Computed values

Crystal & Space group & Case & Functional & Result \\
\hline
thallium cobalt trichloride & P63/mmc, no. 194 & spin spiral with a rotation angle of 90° & WC & total magnetic moment per atom 0.00 μB per atom \\
Re4Se3Te5 & Cm, no. 8 & - & rev-vdW-DF2 & theoretical band gap Eg 0.00 eV \\